DFT results

Crystal & Symmetry & System & experiment & Functional & Remark & Result \\
\hline
C4HfTa3 & Pm-3m & - & - & r2SCAN & - & near-Fermi-level density of states (DOS, window half-width ≈ 0.2 eV) 0.272 states/eV per atom \\
NbSe4W & - & 2D form & - & r2SCAN & - & near-Fermi-level density of states (DOS, window half-width ≈ 0.2 eV) 0.469 states/eV per atom \\
Ag3B2Zr & P6/mmm & - & - & PBE & - & near-Fermi-level density of states (DOS, window half-width ≈ 0.2 eV) 0.374 states/eV per atom \\
bcc Fe & - & - & ordered moment 2.2 μB (bcc, for Fe, 0 K, neutron diffraction) & revPBE & - & near-Fermi-level density of states (DOS, window half-width ≈ 0.2 eV) 0.978 states/eV per atom; avg. Fermi velocity vF 3.839 10⁵ m/s; spin polarization near the Fermi level 44.35 %; largest on-site spin moment 2.276 Bohr magnetons \\
HfNiGe2Si2 & F222 & on the lattice of TiNiGe2Si2 & - & PBEsol & - & near-Fermi-level density of states (DOS, window half-width ≈ 0.2 eV) 0.534 states/eV per atom \\
CrFe2Hf & P4/mmm & - & - & PBE & - & near-Fermi-level density of states (DOS, window half-width ≈ 0.2 eV) 1.129 states/eV per atom; avg. Fermi velocity vF 2.041 10⁵ m/s \\
STaTe & - & 2D form, both in-plane lattice constants changed by +4% & - & PBE & - & near-Fermi-level density of states (DOS, window half-width ≈ 0.2 eV) 0.847 states/eV per atom; strain energy Es 30.29 meV per atom; average in-plane stress (tensile positive) 3.143 N/m \\
FeGeRh & P-62m & under +4.5% shear between [11-20] and [1-100] & - & LAK & - & near-Fermi-level density of states (DOS, window half-width ≈ 0.2 eV) 0.484 states/eV per atom; spin polarization near the Fermi level -64.15 %; largest on-site spin moment 3.152 Bohr magnetons \\
CoNiSe2 & P-3m1 & +2% biaxial strain parallel to (0001) & - & r2SCAN & - & near-Fermi-level density of states (DOS, window half-width ≈ 0.2 eV) 0.790 states/eV per atom; avg. Fermi velocity vF 3.420 10⁵ m/s \\
AlBr2Pb2Pd3 & Imm2 & constrained to the Pd3AlPb2I2 lattice & - & rev-vdW-DF2 & doubtful: the k-mesh, or the interpolation on it, may be too coarse & near-Fermi-level density of states (DOS, window half-width ≈ 0.2 eV) 0.328 states/eV per atom \\
S3SeSnW & P3m1 & - & - & rev-vdW-DF2 & - & near-Fermi-level density of states (DOS, window half-width ≈ 0.2 eV) 0.230 states/eV per atom \\
ScBSe3 & I-4m2 & - & - & r2SCAN & - & near-Fermi-level density of states (DOS, window half-width ≈ 0.2 eV) 0.205 states/eV per atom \\
rock-salt SnSb & Fm-3m & +2% uniaxial strain along [111] & - & r2SCAN & doubtful: the k-mesh, or the interpolation on it, may be too coarse & near-Fermi-level density of states (DOS, window half-width ≈ 0.2 eV) 0.404 states/eV per atom; avg. Fermi velocity vF 14.18 10⁵ m/s \\
C5Nb4Ta & P-6m2 & - & - & optB88-vdW & - & near-Fermi-level density of states (DOS, window half-width ≈ 0.2 eV) 0.796 states/eV per atom \\
Al5CoCuNi3 & P4mm & - & - & PBEsol & - & near-Fermi-level density of states (DOS, window half-width ≈ 0.2 eV) 0.398 states/eV per atom; spin polarization near the Fermi level 7.77 %; largest on-site spin moment 0.366 Bohr magnetons \\
B2 AuZn & Pm-3m & - & - & LDA (VWN) & - & near-Fermi-level density of states (DOS, window half-width ≈ 0.2 eV) 0.233 states/eV per atom; avg. Fermi velocity vF 15.28 10⁵ m/s \\
layered perovskite Sr2MoO4 & I4/mmm & +2.25% shear strain between [001] and [100] & - & SCAN & - & near-Fermi-level density of states (DOS, window half-width ≈ 0.2 eV) 0.330 states/eV per atom \\
BiCu & R-3m & - & - & PBEsol & - & near-Fermi-level density of states (DOS, window half-width ≈ 0.2 eV) 0.457 states/eV per atom; avg. Fermi velocity vF 12.03 10⁵ m/s \\
TaNb2CN2 & P3m1 & +1.5% biaxial strain in the (0001) plane & - & PBE & - & near-Fermi-level density of states (DOS, window half-width ≈ 0.2 eV) 0.410 states/eV per atom \\
GaNiPtRe & F-43m & - & - & PBE & not the ground state & near-Fermi-level density of states (DOS, window half-width ≈ 0.2 eV) 1.126 states/eV per atom; avg. Fermi velocity vF 2.437 10⁵ m/s; spin polarization near the Fermi level 19.68 %; largest on-site spin moment 0.761 Bohr magnetons \\
CeNi4Ge & Cmmm & - & - & PBE & doubtful & near-Fermi-level density of states (DOS, window half-width ≈ 0.2 eV) 1.144 states/eV per atom \\
CsCl-type CoTi & - & - & - & PBE & doubtful & near-Fermi-level density of states (DOS, window half-width ≈ 0.2 eV) 1.418 states/eV per atom; avg. Fermi velocity vF 3.116 10⁵ m/s \\
CSeSi2Te5 & P3m1 & - & - & LDA (VWN) & doubtful & near-Fermi-level density of states (DOS, window half-width ≈ 0.2 eV) 0.158 states/eV per atom \\
Co6TaTi & P-6m2 & constrained to the TaVCo6 lattice & - & PBEsol & - & near-Fermi-level density of states (DOS, window half-width ≈ 0.2 eV) 1.145 states/eV per atom \\